Q: What does r2SCAN meta-GGA give for an O atom (bonded to 2 Ga and 1 Zn; to 1 In, 2 Ga and 1 Zn without the defect; 3.09 Å from the defect) at an O vacancy (charge +2; the missing O was bonded to 2 Ga and 1 Zn; nearest metals Zn at 1.9 Å, Ga at 2.1 Å, Ga at 2.7 Å, In at 3.6 Å and Ga at 3.8 Å) in amorphous-phase InGaZnO4 (remark: not checked against measurements; a learned potential made the glass; includes a lasting rearrangement of the glass; without the cell's charged background, about 0.2 eV higher per unit of positive charge; with the core hole its sign may differ)?
A: The O 1s XPS binding energy shift (initial-state approximation) referenced to the mean of all O sites in the defect-free film is 0.40 eV and the change in the atom's initial-state O 1s binding energy on introducing the defect is -0.12 eV.